Simulation summary

When the recoil ejection of WO from the surface of tungsten (110) (clean starting surface, added oxygen coverage 3.5 nm⁻²) (kick along the outward normal to the group WO as a whole with ligands that it shared with its neighbours, which has 10 W-W and 2 O-W bonds to the surface and whose W lies 1.15 Å below the highest atom, 0.85 nm² cell at 0 K) is calculated with r2SCAN (remark: this method missed its lab check on differences between elements' cohesive energies), the energy required to fully detach neutral WO without re-optimisation of either fragment is 13.06 eV.
We ran r2SCAN molecular dynamics on one impact of a neutral 5 eV H atom on structurally rearranged model of a-Si3N4 with F and NH species (incident at 0° to the surface normal, trajectory 1.77 Å from H (height 0.7 Å above the top) and 1.30 Å from a top-level N, 0 K slab, depth zero at the host's highest atom and increasing inward) (remark: one trajectory, not a mean; a learned potential made the glass) and found that its kinetic energy (KE) of the substrate atoms at a simulation time of 12.4 fs is 0.16 eV, its kinetic energy (KE) of the substrate atoms at a simulation time of 14.7 fs is 0.31 eV, its kinetic energy (KE) of the substrate atoms at a simulation time of 19.4 fs is 0.23 eV, its kinetic energy (KE) of the substrate atoms at a simulation time of 26 fs is 0.23 eV, its kinetic energy (KE) of the substrate atoms at a simulation time of 33.1 fs is 0.35 eV and its kinetic energy (KE) of the substrate atoms at a simulation time of 37.5 fs is 0.25 eV.
We ran r2SCAN on Sb at the Σ5 (001) twist GB in bcc Mo (solute on the Mo site 0.4 Å away from the interface plane, boundary area of 0.99 nm² per solute atom) (remark: this method missed its lab check) and found that its segregation energy ΔE_seg from a bulk Mo substitutional site (negative if bound) is -0.82 eV.
When a Si dangling bond (backed by three Si, a centre of the Pb family) with added H near the interface of SiO2/Si(001) (model 2) (1.3 Å deep in Si, measured from interface 2) is calculated with HSE06 (remark: one site in one model; shallow levels aren't counted; a lower structure may be missing), the charge state of lowest formation energy over the whole Si band gap is 0.00 e.
When Ge substituting for Y next to interstitial H in cubic yttria (Ia-3) (charge 0, on the Y site with 6 O at 2.28 Å, atom: O with 1 H at 1.00 Å and 3 Y at 2.27 to 2.39 Å, 1.0 Å from the defect) is calculated with HSE06 ΔSCF on r2SCAN geometries (remark: such values missed their lab check), the O 1s core-electron binding energy shift (ΔCEBE) relative to the pristine lattice is 1.52 eV.
When Nb substituting for In in cubic indium phosphide (F-43m) (charge +2, atom: P with 1 Nb at 2.40 Å and 3 In at 2.66 Å, 2.4 Å from the defect) is calculated with r2SCAN, the ground-state Bader charge of P is -0.93 e and the shift in the QTAIM atomic charge of P from its value in the defect-free crystal is -0.11 e.
We ran DD-RSH-CAM on C substituting for O in bixbyite dysprosia and found that its distance between C and its nearest neighbor O in the +6 charge state is 1.37 Å and its displacement of C from the lattice site in charge state +6 is 2.65 Å.
We ran HSE06 on r2SCAN geometries on a Ga atom (bonded to 4 O at 1.82 to 1.87 Å) (the lower in coupling of 2 such) in amorphous In-Ga-Zn oxide (In:Ga:Zn = 1:4:1) (defect-free, quenched sample 8) (remark: such values missed their lab check; a learned potential made the glass) and found that its ⁷¹Ga QCC (C_Q) is -5.1 MHz.
When one impact of a neutral 35 eV Ar atom on m-HfO2(-111) fluorinated to 18.3 F atoms/nm² (incident normally, aim point 0.1 Å from the uppermost atom, F, path passing F 1.8 Å above the top at 0.08 Å and Hf at the top at 0.69 Å, slab at 0 K, depth is distance below the host's highest atom, negative above it) is calculated with r2SCAN molecular dynamics (remark: the total energy wasn't well conserved; one trajectory, not a mean), the Ek(projectile) at t = 1 fs is 35.00 eV, the Ek(projectile) at t = 6 fs is 34.85 eV, the Ek(projectile) at t = 11 fs is 32.81 eV, the Ek(projectile) at t = 16.6 fs is 19.60 eV, the Ek(projectile) at t = 19.4 fs is 10.12 eV and the Ek(projectile) at t = 42.1 fs is 0.22 eV.
We ran PBEsol on HSE06 geometries on the N–vacancy pair in diamond-cubic germanium (at the measured lattice, charge 0, spin 1/2, about Cs symmetry, nucleus: Ge with 4 Ge at 2.44 to 2.48 Å, 5.86 Å from the atom with the most spin, mean of 2 alike) (remark: probably depends on the cell's size; sensitive to the k-mesh) and found that its Voronoi atomic spin population ρ is 0.033 electrons.
We ran PBEsol ΔSCF on r2SCAN+rVV10 geometries on a C atom (bonded to 3 H and C; one of 2 alike) of intact adsorbed iPrOH on pristine TiN (100) facet (surface concentration Γ = 0.86 nm⁻²) (remark: not checked against measurements; the hole is probably overscreened in this small cell) and found that its core-level C 1s binding-energy shift (relative to C bonded to 3 H and C in gaseous iPrOH, a mean over 2 such atoms, after adding the adsorbate-free surface's work function) is -1.54 eV.
We ran rev-vdW-DF2 on Al(CH3CH(CH2)CH3)2Cl adsorbed on Al/Cu-terminated θ-CuAl2(101) and found that its shortest Al–Cu bond length between adsorbate and surface is 2.50 Å, its shortest aluminum-aluminum bond from adsorbate to surface is 3.11 Å, its shortest Cl–Al bond length between adsorbate and surface is 2.27 Å, its maximum Al-C bond length within the adsorbate is 2.00 Å, its d_max(C-C) within the adsorbate is 1.54 Å and its internal Al-Cl bond length of the adsorbate is 2.52 Å.
We ran r2SCAN on HSE06 geometries on F substituting for O next to F substituting for O in sinoite (disilicon dinitride oxide) (charge -1, spin 1/2, about Cs symmetry, nucleus: F with 2 Si at 1.91 to 1.92 Å, part of the defect, 1.91 Å from the atom with the most spin) (remark: this charge is never the stable one) and found that its Voronoi atomic spin population ρ is 0.086 electrons.
When the band of the bend of CH bonded to two C and Ru (the 3rd highest in wavenumber of 3 such; 5 modes per cell) at the reacting site before the step O-Ru(EtCp)* + N2H4 → O-Ru(NHNH2)* + EtCpH (earlier: Ru(EtCp)(dmpd) binds at O-H and loses dmpd as Hdmpd; dmpd = 2,4-dimethylpentadienyl) on α-cristobalite SiO2(101) surface with 4.9 single silanol groups per nm² (1.6 nm² surface cell) is calculated with PBEsol (remark: not checked against measurements; another conformer than in r2SCAN+rVV10), the IIR per cell (E ⊥ surface) is 25 km/mol.
When Ca substituting for Nb in niobium trialuminide (I4/mmm) (chemical potentials bounded by the elemental phases or spontaneous vacancy formation, competing compounds not considered) is calculated with RPBE on r2SCAN geometries (remark: not checked against measurements), the solution energy of Ca under Nb-rich conditions, relative to bulk Ca is 2.50 eV and the solution energy of Ca under Al-rich conditions, relative to bulk Ca is 0.83 eV.
When volume diffusion of sulfur in copper is calculated with RPBE+D4 (remark: the same calculation in r2SCAN missed its lab check), the Ea (diffusion, incl. any defect formation) is 2.06 eV.
We ran PBEsol on the band of the rock of GeH2 bonded to Ge and Si (mixed with the rock of GeH3 bonded to Ge; one mode per cell) at the reacting site after the step Ge2H6(g) → Ge2H5* + H* (at two bonded surface atoms (bare Si and bare Si)) on otherwise H-terminated Si(110) (1.3 nm² surface cell) (remark: not checked against measurements; the product may have lower forms; less sure, as it couples to atoms that were held; rough, from few k-points) and found that its integrated IR absorption intensity per cell, summed over both in-plane polarisations is 6.3 km/mol.
When an Al atom (bonded to 2 F at 1.78 to 1.92 Å and 3 O at 1.78 to 1.83 Å; bonded to the added F; 0.6 Å into the amorphous Al2O3 from the interface) at an O vacancy with added 2 F (charge 0; 0.9 Å into the amorphous Al2O3 from the interface) in a stack of amorphous Al2O3 film on a β-Ga2O3(-201) substrate is calculated with PBEsol ΔSCF on HSE06 geometries (remark: atoms' shifts narrowly missed their lab check; one small model of the interface; the glass has partly ordered; the frozen core made Al's shifts 12% off in test molecules), the EB(Al 2p, with defect) − EB(Al 2p, same atom without defect) is 0.43 eV, the contribution of initial-state effects to the aluminum 2p XPS shift compared with the same atom without the defect is 0.33 eV and the core-hole screening contribution to the Al 2p shift with respect to the same atom in the absence of the defect is 0.10 eV.
When atomic O on the Si-terminated PtSi(011) surface (axes b < a < c, the most weakly bound atom of an adsorbed layer of 5.1 O atoms/nm² (4 per cell), with the others left on the surface, most stable site) is calculated with rev-vdW-DF2 (remark: the layer reconstructs the surface, and other reconstructions may be lower), the z(O) − z(top atoms of clean surface) is 1.55 Å, the d_min(O–Si) is 1.67 Å, the minimum separation between this O and the remaining O adatoms is 2.87 Å and the q_Bader(O) is -1.56 e.
When the reaction SiCl3* → SiCl2* + Cl* on Ru/Si-terminated CsCl-type RuSi(110) precovered with 14.4 Si per nm² (0.97 nm² cell) is calculated with rev-vdW-DF2 (remark: this method missed its lab check on clean surfaces' barriers), the forward activation barrier from the adsorbed reactant is 0.59 eV.
When the etch step *TiF2 + HCl(g) → *TiF2-Cl + H (on 1 O) (HCl splitting its H-Cl bond) on fluorinated anatase TiO2 (101) surface, F coverage 5.2 nm⁻² terminal and 5.2 nm⁻² bridging (cell area 1.16 nm²) is calculated with r2SCAN+rVV10 (remark: charges from the smooth valence density), the sum of the Bader charges of the atoms from the gas phase at the TS is 0.06 e and the total Bader charge Q of the gas-derived atoms in the adsorbed-product structure is 0.22 e.
We ran RPBE on r2SCAN geometries on Ge migration by the vacancy mechanism in TiSi2 (Cmcm) (on Si's site, paired with a vacancy of Si, axes a < c < b) (remark: the same calculation in r2SCAN missed its lab check) and found that its activation energy for diffusion with a frozen-in vacancy concentration is 0.70 eV.
We ran r2SCAN on Zr diffusion along the (11-22)[1-100] symmetric tilt grain boundary in hcp Ru (remark: this method missed its lab check) and found that its Q = E_f + Em along [1-100] (E_f = 0 if no defect must form) is 4.18 eV, its Q = E_f + Em along [11-2-3] (E_f = 0 if no defect must form) is 3.66 eV, its change in diffusion activation energy from bulk to boundary (direction of lowest activation energy) is -1.09 eV and its activation energy of the triple product sδD_gb minus that of bulk diffusion (easiest direction) is -1.67 eV.
When an O atom (neighbours Zn at 1.89 Å (which has 4 O), Zn at 1.95 Å (4 O), Zn at 1.98 Å (4 O), Zn at 2.05 Å (4 O); 3.9 Å from the defect) at an O vacancy (charge +2; the missing O was bonded to 2 In and 2 Zn; nearest metals In at 2.2 Å, Zn at 2.2 Å, In at 2.4 Å, Zn at 2.5 Å and Zn at 3.2 Å) in a-InZnO (In:Zn = 1:5) (convolved with a 1 eV broadening function, energies calibrated on the observed peak of ZnO) is calculated with LAK with a full core hole on r2SCAN geometries (remark: such values missed their lab check; a learned potential made the glass; the structure isn't a minimum in HSE06), the photon energy at which the O K-edge absorption cross section first reaches 0.25 Mb is 531.89 eV, the E_centroid (O K-edge XAS, 528–548 eV) is 538.68 eV, the energy position of peak 1 of 2 in the O K-edge X-ray absorption near-edge structure is 535.4 eV and the O K-edge absorption peak energy (2nd of 2 peaks) is 544.0 eV.